Task: estimate the r2SCAN result for Ba2GdAlO5 (space group No. 11).
Answer: largest atomic magnetic moment 6.81 μ_B, magnetisation μ0M 0.00 T and min(E_non-FM) − EFM -1 meV per magnetic atom

Q: What does r²SCAN+rVV10 give for RbMoRe2As3 (space group No. 6)?
A: The calculated bandgap energy is 0.28 eV.

Q: What does r²SCAN+D4 give for (PBr3)(POCl3) (space group No. 2)?
A: The calculated smallest direct band-gap energy Eg,dir is 3.44 eV.

Task: estimate the r²SCAN+U result for LaAc3Fe4O12 (space group No. 125).
Answer: atomic volume 12.6 Å³/atom